crystal & space group & case & theory & result \\
\hline
orthorhombic Ti3BO & Pmn21 & - & PBEsol & ρ_calc 4.97 g/cm³; E_compound − E_competing phases 34 meV per atom; density of states at the Fermi level 0.36 per eV per atom \\
orthorhombic K7BaSbTe3 & Immm & - & r2SCAN+rVV10 & cell volume per atom 45.4 A^3/atom \\
tetragonal Ru2GaAlGe & I4mm & - & r2SCAN-L & ρ_calc 8.83 g/cm³; density of states at the Fermi level 0.14 per eV per atom \\
tetragonal KYNb2Cl12 & P4/mcc & - & DD-r2SCANH with spin-orbit coupling & calculated Eg 3.57 eV \\
monoclinic ordered LaIn0.5Al0.5TaO5 & C2/c & - & r2SCAN & calculated direct band gap 1.58 eV \\
orthorhombic Th3UC4 & Cmmm & - & PBEsol & shear modulus μ 74 GPa; Young's modulus E 190 GPa \\
triclinic Ca16Ti15TeO48 & P1 & - & r2SCANh & ρ_calc 4.16 g/cm³; E_compound − E_competing phases 28 meV per atom \\
YSiTe3 & P-31m & - & DD-r2SCANH with spin-orbit coupling & lowest direct band-to-band transition energy minus band gap in DD-r2SCANH 0.46 eV \\
cubic Sr3SnSe4 & I-43m & - & r2SCAN & cell volume per atom 30.2 A^3/atom \\
tetragonal Ta2WZn2 & I4/mmm & - & r2SCAN & shear modulus μ 36 GPa; Young's modulus E 102 GPa \\
triclinic Hg3ZnBeSe5 & P1 & - & G0W0 from r2SCAN (with r2SCAN's spin-orbit coupling added) & calculated direct QP gap (G₀W₀+SOC) 1.08 eV; calculated G₀W₀+SOC gap difference Eg(direct) − Eg(fundamental) 0.00 eV \\
tetragonal TiNi2Rh & P4/mmm & neutral missing Ti atom & r2SCAN with the RPA's correction & formation energy of a neutral Ti vacancy including the random phase approximation correction 3.85 eV \\